According to HSE, TiO2 (space group Fd-3m) has a min[E_CB2(k) − E_CB1(k)] for k near the CBM (HSE06, up to 5 eV) of 0.00 eV.
According to HSE, Sn₆I₅Cl₇ (space group Pmn2₁) (carriers: electrons) has a min[E_CB2(k) − E_CB1(k)] for k near the CBM (HSE06, up to 5 eV) of 0.00 eV and a limited conduction-band DOS effective mass from HSE06 of 1.36 mₑ.
According to HSE, ScAlCO (space group P-3m1) has a min[E_CB2(k) − E_CB1(k)] for k near the CBM (HSE06, up to 5 eV) of 0.15 eV and a limited conduction-band DOS effective mass from HSE06 of 1.92 mₑ.
According to HSE, PtSiS (space group P2₁3) has a min[E_CB2(k) − E_CB1(k)] for k near the CBM (HSE06, up to 5 eV) of 0.12 eV and a limited conduction-band DOS effective mass from HSE06 of 6.22 mₑ.
At the HSE level, BeGaNS (space group P3m1) shows a min[E_CB2(k) − E_CB1(k)] for k near the CBM (HSE06, up to 5 eV) of 1.12 eV.
According to HSE, ScInS2 (space group R-3m) has a min[E_CB2(k) − E_CB1(k)] for k near the CBM (HSE06, up to 5 eV) of 0.55 eV and a limited conduction-band DOS effective mass from HSE06 of 1.50 mₑ.
At the HSE level, Lu₄C₃ (space group I4̄3d) (carriers: electrons) shows a min[E_CB2(k) − E_CB1(k)] for k near the CBM (HSE06, up to 5 eV) of 0.00 eV and a limited conduction-band DOS effective mass from HSE06 of 0.69 mₑ.
At the HSE level, willemite-II trisilicon tetranitride shows a min[E_CB2(k) − E_CB1(k)] for k near the CBM (HSE06, up to 5 eV) of 0.03 eV and a limited conduction-band DOS effective mass from HSE06 of 2.67 mₑ.
At the HSE level, InSbS₃ (space group Pnma) (carriers: electrons) shows a min[E_CB2(k) − E_CB1(k)] for k near the CBM (HSE06, up to 5 eV) of 0.08 eV and a limited conduction-band DOS effective mass from HSE06 of 0.78 mₑ.
At the HSE level, KLi₂YP₂ (space group P3̄m1) shows a min[E_CB2(k) − E_CB1(k)] for k near the CBM (HSE06, up to 5 eV) of 1.27 eV and a limited conduction-band DOS effective mass from HSE06 of 3.62 mₑ.
At the HSE level, MgAs₂Cl₂ (space group R3̄m) shows a min[E_CB2(k) − E_CB1(k)] for k near the CBM (HSE06, up to 5 eV) of 1.73 eV.
According to HSE, RbNaNb2Se4 (space group P-3m1) has a min[E_CB2(k) − E_CB1(k)] for k near the CBM (HSE06, up to 5 eV) of 0.03 eV and a limited conduction-band DOS effective mass from HSE06 of 3.79 mₑ.
At the HSE level, In₄Al₂S₉ (space group P6₃cm) (carriers: electrons) shows a min[E_CB2(k) − E_CB1(k)] for k near the CBM (HSE06, up to 5 eV) of 0.00 eV and a limited conduction-band DOS effective mass from HSE06 of 1.74 mₑ.
According to HSE, Hf₂TiS₆ (space group C2/m) (carriers: electrons) has a min[E_CB2(k) − E_CB1(k)] for k near the CBM (HSE06, up to 5 eV) of 0.37 eV and a limited conduction-band DOS effective mass from HSE06 of 1.17 mₑ.
At the HSE level, ScSbS₃ (space group Pnma) (carriers: electrons) shows a min[E_CB2(k) − E_CB1(k)] for k near the CBM (HSE06, up to 5 eV) of 0.10 eV and a limited conduction-band DOS effective mass from HSE06 of 0.71 mₑ.
At the HSE level, Ca₂GeTeO₇ (space group Imma) (carriers: both) shows a min[E_CB2(k) − E_CB1(k)] for k near the CBM (HSE06, up to 5 eV) of 2.60 eV, a HSE06 hole effective mass along the lightest direction of 1.09 mₑ, a mh* in the heaviest direction (HSE06) of 7.95 mₑ, an assured m*_DOS,h (HSE06) of 3.33 mₑ, a valence band complexity factor Nv*K* from HSE06 of 2.4 and an assured HSE06 complexity factor for holes of 2.4.
At the HSE level, MnAlSi (space group I4mm) shows a min[E_CB2(k) − E_CB1(k)] for k near the CBM (HSE06, up to 5 eV) of 1.31 eV.
According to HSE, Be₃Sn₂P₄Se (space group P1) has a min[E_CB2(k) − E_CB1(k)] for k near the CBM (HSE06, up to 5 eV) of 0.14 eV.
According to HSE, ordered InSe₀.₂₅S₀.₇₅ (space group Pmn2₁) has a min[E_CB2(k) − E_CB1(k)] for k near the CBM (HSE06, up to 5 eV) of 0.61 eV and a limited conduction-band DOS effective mass from HSE06 of 0.50 mₑ.
According to HSE, RbLiNb2Se4 (space group P-3m1) has a min[E_CB2(k) − E_CB1(k)] for k near the CBM (HSE06, up to 5 eV) of 0.03 eV and a limited conduction-band DOS effective mass from HSE06 of 3.23 mₑ.
At the HSE level, HgP4 (space group R-3m) shows a min[E_CB2(k) − E_CB1(k)] for k near the CBM (HSE06, up to 5 eV) of 0.73 eV.
At the HSE level, Ca₁₆Zr₆TiSn₉N₃₂ (space group C2/m) (carriers: electrons) shows a min[E_CB2(k) − E_CB1(k)] for k near the CBM (HSE06, up to 5 eV) of 0.00 eV.
At the HSE level, BaCa₂MgCd₅AsP₅ (space group Cm) (carriers: electrons) shows a min[E_CB2(k) − E_CB1(k)] for k near the CBM (HSE06, up to 5 eV) of 0.32 eV.
According to HSE, ordered Mg₀.₂₅Cd₀.₂₅Zn₀.₅Te (space group Pm) (carriers: both) has a min[E_CB2(k) − E_CB1(k)] for k near the CBM (HSE06, up to 5 eV) of 0.82 eV, a HSE06 hole effective mass along the lightest direction of 0.33 mₑ, a mh* in the heaviest direction (HSE06) of 1.36 mₑ, an assured m*_DOS,h (HSE06) of 0.48 mₑ, a valence band complexity factor Nv*K* from HSE06 of 1.0 and an assured HSE06 complexity factor for holes of 1.0.